1. rock salt tin arsenide (Fm-3m): the bands' velocities (r2SCAN, with PBEsol's spin-orbit correction) plasma energy in r2SCAN, with any correction for spin-orbit coupling 8.77 eV
2. Ta-Pt compound TaPt (P4/mmm): the bands' velocities (r2SCAN, with PBEsol's spin-orbit correction) plasma energy in r2SCAN, with any correction for spin-orbit coupling 6.37 eV
3. titanium gallium antimonide Ti5GaSb3 (P63/mcm): the bands' velocities (r2SCAN, with PBEsol's spin-orbit correction) plasma energy in r2SCAN, with any correction for spin-orbit coupling 1.84 eV
4. scandium hafnium nitride Sc3HfN4 (Pm-3m): the bands' velocities (r2SCAN, with PBEsol's spin-orbit correction) plasma energy in r2SCAN, with any correction for spin-orbit coupling 5.06 eV